Computed values

optB88-vdW//rev-vdW-DF2 predicts that HCN* dissociation to CN* and H* on the Al/Ir-terminated IrAl(110) surface at a preadsorbed Al coverage of 15.6 nm⁻² (1.02 nm² cell) (remark: not checked against measurements; the surface itself rearranges) has a ΔrE for separately adsorbed species of 0.86 eV.
r²SCAN gives a Ga vacancy near the interface of Al2SiO5 on GaN(0001) (0.8 Å into the GaN from interface 1, the Ga face, (0001), of GaN against Al2SiO5, at a site bonded to 3 N + 1 O, Fermi level at the VBM of GaN, against α-Ga) (remark: one site in one model; the defect moves or rebonds away from this site; includes a wider rearrangement of the stack; not converged with the cell's size; not checked against measurements) a formation energy for a defect charge of +4 of 5.67 eV, a formation energy for a defect charge of +3 of 5.19 eV and a formation energy for a defect charge of +2 of 6.08 eV.
optB88-vdW//rev-vdW-DF2 predicts that Si2H6* → 2 SiH3* on Si-terminated NbSi2(10-12) with 3.9 N(CH3)2/nm² preadsorbed (1.53 nm² cell) (remark: the same calculation in rev-vdW-DF2 missed its lab check on clean surfaces' barriers; the layer rearranges into a higher form than its reference, and a lower one may exist; an earlier saddle may be higher; the clean surface's value is doubtful) has a TS energy shift, covered minus clean surface, gas-referenced of 0.64 eV.
LAK on r2SCAN geometries predicts that an O atom (bonded to 1 Ga and 3 Zn at 1.88 to 2.02 Å) in amorphous GaZnO_x (Ga/Zn = 1/5) (defect-free, quenched sample 7) (remark: such values missed their lab check; a learned potential made the glass) has a nuclear quadrupole coupling constant C_Q of ¹⁷O of -3.20 MHz.
TASK on r2SCAN geometries predicts that AlAs:Mg (F-43m, N_Mg = 3.4×10²⁰ cm⁻³, 1.56% of Al sites) (periodic array of neutral dopants, at the undoped r2SCAN lattice, no spin-orbit coupling) (remark: not checked against measurements) has a distance of the Fermi level below the top of the valence band when as many holes are added to the undoped host's rigid bands of 0.091 eV and a density of states at the Fermi energy for a rigid-band model of the pristine host with equal hole density of 5.6e+21 per eV per cm³.
PBEsol on HSE06 geometries predicts that an O vacancy (charge +2; 3.0 Å into the amorphous Al2O3 from the interface; nearest its centre are O at 1.7 Å, Al at 2.1 Å and Al at 2.3 Å) in a stack of amorphous Al2O3 with an amorphous ZrO2 overlayer (remark: atoms' shifts narrowly missed their lab check; one small model of the interface; includes a wider rearrangement of the stack) has a defect-induced initial-state ΔEB(Al 2p) for one atom at a distance of 2.9 Å from the defect center of 0.47 eV, a defect-induced initial-state ΔEB(O 1s) for one atom at a distance of 3.0 Å from the defect center of 0.92 eV, a defect-induced initial-state ΔEB(O 1s) for one atom at a distance of 3.3 Å from the defect center of 0.13 eV, an initial-state ΔBE(Al 2p) due to the defect (single atom, lower ΔBE of 2 site types 3.4 Å from defect center) of 0.19 eV and a defect-induced Al 2p BE shift without final-state effects (one atom 3.4 Å from the defect center, higher signed value of the 2 site types there) of 0.31 eV.
ωB97M-V/SMD//B3LYP-D4 with no outer waters gives the [In(C3H4N2)3(H2O)3]3+ cation in aqueous media (octahedral, singlet, ligand bound by 3 ring N, protonated at ring N ×3; ligand, in any protonation state: imidazole) a Wiberg bond order between indium and the coordinated ring nitrogen of 0.42 and an In–O(H2O) WBI of 0.28.
rev-vdW-DF2 gives an ordered monolayer of the phosphonic acid C8H19O3P (R-PO(OH)2 → RPO3H* + H*, R = octyl, H* on a surface anion) on bare (100) surface of MgO (3.25 molecules per nm², 2 per cell) (remark: this kind of calculation missed its lab check; such changes were mostly too negative) a work function shift ΔΦ on coating (vacuum-level step, excluding band bending) of 0.98 eV.
r²SCAN predicts that an O atom (bonded to 2 In and 2 Ga; 3.51 Å from the defect) at interstitial H (charge +1; as a hydroxyl; nearest metals Zn at 2.4 Å, In at 2.7 Å, In at 2.8 Å, Zn at 2.9 Å and Ga at 3.2 Å) in In-Ga-Zn oxide (amorphous, 1:4:1 metal atomic ratio) (remark: not checked against measurements; a learned potential made the glass; without the cell's charged background, about 0.2 eV higher per unit of positive charge; with the core hole its sign may differ) has an initial-state chemical shift of the O 1s binding energy from its mean in the defect-free film of -0.11 eV and an initial-state oxygen 1s core-electron binding energy minus that of the same atom without the defect of 0.17 eV.
rev-vdW-DF2 predicts that the reaction Ru(C6H6)(chd)* → Ru(cyclo[CH2CHCHCHCHCH])(C6H6)* + H* on Al-terminated RuAl(100) precovered with 6.2 CH3 per nm² (1.61 nm² cell, chd: 1,3-cyclohexadiene) (remark: this method missed its lab check on clean surfaces' barriers; any barrier to entering the layer is left out) has a transition-state energy relative to the gas-phase reactant of 0.10 eV.
r²SCAN predicts that C_i defect near the interface of nitrided SiO2 on the (11-20) face of 4H-SiC (0.9 Å into the 4H-SiC from interface 2, bonded to 1 C + 2 Si at charge +2, bonded to 4 Si at charge -2, Fermi level at the VBM of 4H-SiC, against graphite) (remark: one site in one model; its depth differs with its charge; not checked against measurements) has a formation energy for a defect charge of +2 of 4.56 eV.
r²SCAN predicts that decohesion between adjacent (001) planes in CuAl2 in #140 (C16 structure, cut between atomic planes 1.20 Å apart, with Cu outermost on one side and Al on the other) has a rigid decohesion energy at an opening of 0.15 Å of 0.089 J m⁻², a rigid decohesion energy at an opening of 0.3 Å of 0.297 J m⁻², a rigid decohesion energy at an opening of 0.45 Å of 0.566 J m⁻², a rigid decohesion energy at an opening of 0.52 Å of 0.700 J m⁻², a rigid decohesion energy at an opening of 0.6 Å of 0.852 J m⁻² and a rigid decohesion energy at an opening of 0.8 Å of 1.209 J m⁻².